{"formula": "reaction Ni(tmeda)(C2H5)Cl* + H* → Ni(tmeda)Cl* + C2H6* on Al-terminated Ni2Al3(10-11)", "case": "tmeda: tetramethylethylenediamine", "xc": "harmonic transition-state theory on RPBE//rev-vdW-DF2", "log10 k_b (s⁻¹ per site, unit coverages) at 300 °C": -8.6}
{"formula": "ZrSSe(S-Zr-Se)/ZrS2, halfway between AbC AbC and AbC BcA, ZrSSe on top and its atoms listed from the bottom", "case": "sites lettered from the bottom, anions in capitals, strained to a common lattice", "xc": "optB86b-vdW", "remark": "not checked against measurements", "change in electrostatic potential from the bottom vacuum to the top vacuum [mV]": -11.1}
{"formula": "Si DB (N_3 back-bonds) with added H, Si3N4 on polar GaN, near-interface", "case": "1.0 Å into the amorphous Si3N4 from interface 2, the N face, (000-1), of GaN against Si3N4", "xc": "r2SCAN", "remark": "one site in one model; a lower structure may be missing; a form with H as a separate proton is probably lower; not checked against measurements", "E_bind(H) referenced to H interstitial 1.8 Å deep in a-Si3N4, E_F = E_V of GaN, positive for binding [eV]": -3.62, "binding energy of H relative to an interstitial H 1.8 Å into the amorphous Si3N4, E_F at the GaN midgap (positive = bound) [eV]": -1.26}
{"formula": "wurtzite ZnO with 16.7% Li and 16.7% Al on the cation sublattice", "case": "stress-free, one quasi-random Zn32Li8Al8O48 cell, uniform polarization reversal through the layered hexagonal structure", "xc": "r²SCAN+rVV10", "average anion displacement relative to the cations [Å]": 1.204, "effective charge of an anion over its travel [e]": -2.01}
{"formula": "α-Al2O3", "sg": "R-3c", "case": "Na(Al), net spin 1 μB at charge -1 and 0 μB at charge -2", "xc": "DD-r²SCAN", "remark": "such values missed their lab check", "vertical PL energy, conduction band electron captured by the defect at q = -1 [eV]": 5.94, "vertical photoionisation energy for electron release from charge state -2 [eV]": 9.12, "vertical transition energy for radiative hole capture, initial charge state -2 [eV]": 1.03, "vertical hole photoionization energy of the defect in charge state -1 [eV]": 4.21}
{"formula": "wurtzite BeO", "sg": "P63mc", "case": "F on O's site next to a vacancy of Be, in its lowest form at each charge", "xc": "HSEsol", "remark": "not checked against measurements", "relaxation volume of the defect with charge 0 [Å3]": 2.5, "rate of change of formation energy with (001) in-plane biaxial tensile strain at charge 0 [meV/%]": -48, "rate of change of the formation energy with uniaxial-stress tensile strain along [100], q = 0, lowest value over orientations [meV/%]": -35, "dE_f/dε for uniaxial stress ∥ [100] (ε > 0 in tension, q = 0, max. over orientations) [meV/%]": 1}
{"formula": "aqueous equilibrium [Cd(C6H5O7)(H2O)5]⁻ ⇌ [Cd(C6H5O7)(OH)(H2O)]²⁻ + 3 H2O + H⁺", "case": "ligand, in any protonation state: citrate", "xc": "r²SCAN-D4/SMD//B3LYP-D4 with no outer waters and a literature proton hydration energy", "remark": "the same calculation in ωB97M-V/SMD missed its lab check; the method's mean absolute error on like measurements is 4.0 log units", "acidity constant pK_a at 25 °C": 11.9}
{"formula": "amorphous SiO2 with a surface Si-CH3 density of 4.1 nm⁻²", "case": "etch step (*O)2Si(CH3)2 + HF(g) + H2O(g) → (*O)2SiF(CH3) + CH4(g) + H2O(g) (HF replacing CH3, with H2O as the proton's relay), at the Si that starts bonded to O at 1.64, O at 1.65, C at 1.84 and C at 1.85 Å, whose 1.85 Å bond breaks, 1.45 nm² cell", "xc": "HSE06-D3(BJ)//r²SCAN+rVV10", "remark": "r2SCAN+rVV10 missed its lab check on barriers; may include the release of crowding strain; one patch of a glass that a learned potential made; one site of one small amorphous model", "activation energy from the adsorbed state [eV]": 2.31}
{"formula": "initially bare Si(100), with buckled dimers (p(2×2)), after adding 10.2 Cl per nm²", "case": "one impact of a neutral 15 eV Ar atom, incident along the normal, aimed at a point 0.1 Å from the highest Si atom, on a line that passes 1.85 Å from Cl 1.0 Å above the top and 0.10 Å from Si at the top, slab at 0 K, at the moment of the greatest force on the projectile", "xc": "r²SCAN molecular dynamics", "remark": "one trajectory, not a mean", "force acting on the projectile [eV/Å]": 19.1, "projectile–Si nearest-neighbor distance [Å]": 1.80, "depth of the impinging particle referenced to the topmost atom of the host (positive downwards) [Å]": -1.69, "E_k(projectile) [eV]": 2.50}
{"formula": "baddeleyite (ZrO2)", "case": "Ir(Zr), charge +1, spin 1, about C1 symmetry, nucleus: Zr with 7 O at 2.04 to 2.27 Å, 3.21 Å from the atom with the most spin", "xc": "PBEsol on HSE06 geometries", "remark": "not checked against measurements; the ground state is unsure", "quadrupolar coupling constant of ⁹¹Zr [MHz]": 26.3}
{"formula": "fcc Ni", "case": "Re(Ni)-V(Ni) pair, in the lowest form on its migration path", "xc": "PBEsol", "on-site magnetic moment of the solute [μ_B]": -0.1, "change in total magnetic moment due to the defect [μ_B]": -4.8}
{"formula": "substitutional La on the Ti site in amorphous TiSi", "case": "mean over sites", "xc": "PBEsol on r²SCAN geometries", "remark": "not checked against measurements; a learned potential made the glass; only 2 sites gave a value; sites were chosen for an easy hop of the host's atom", "barrier to jump into a neighbouring Ti vacancy [eV]": 0.64}
{"formula": "In-Ga-Zn oxide (amorphous, 2:1:3 metal atomic ratio)", "case": "Zn atom (bonded to 4 O; 3.07 Å from the defect) at interstitial H (charge +1; as a hydroxyl; nearest metals Zn at 2.3 Å, Ga at 2.5 Å, Ga at 2.6 Å, In at 2.6 Å and In at 2.9 Å)", "xc": "r2SCAN", "remark": "not checked against measurements; a learned potential made the glass; without the cell's charged background, about 0.2 eV higher per unit of positive charge; with the core hole its sign may differ", "Zn 1s XPS binding energy shift (initial-state approximation) referenced to the mean of all Zn sites in the defect-free film [eV]": 0.17, "change in the atom's initial-state Zn 1s binding energy on introducing the defect [eV]": 0.17}
{"formula": "gaseous CrI3", "case": "name: chromium triiodide", "xc": "binary-encounter-Bethe (BEB) theory on Hartree-Fock orbitals with an ωB97M-V threshold", "remark": "not checked against measurements; its ionization threshold is unsure", "electron-impact total ionization cross section (TICS) at 10 eV [Å²]": 0.141, "electron-impact total ionization cross section (TICS) at 12 eV [Å²]": 1.42}
{"formula": "unpassivated tetragonal W2N(001) slab with the β-Mo2N structure", "case": "ordered monolayer of the carboxylic acid C9H18O2 (R-COOH → RCOO* + ½ H2, R = octyl), 5.46 molecules per nm², 1 per cell", "xc": "r²SCAN+rVV10 on rev-vdW-DF2 geometries", "remark": "not checked against measurements; the uncoated surface has a lower, rebuilt form", "average reaction energy per adsorbate (uncoated surface and gas as reference, negative = favourable) [eV]": -3.73}
{"formula": "4H-SiC", "sg": "P63mc", "case": "Mo(Si), 4H polytype, charge -1, spin 3/2, on the quasi-cubic site of Si, about Cs symmetry, nucleus: Si with 4 C at 1.84 to 1.90 Å, 3.09 Å from the atom with the most spin, mean of 2 alike", "xc": "HSE06", "remark": "the isotropic part lacks core polarization", "isotropic part of the ²⁹Si hyperfine tensor [MHz]": -21.5, "anisotropic ²⁹Si hyperfine constant b (A∥ = a + 2b) [MHz]": -0.77}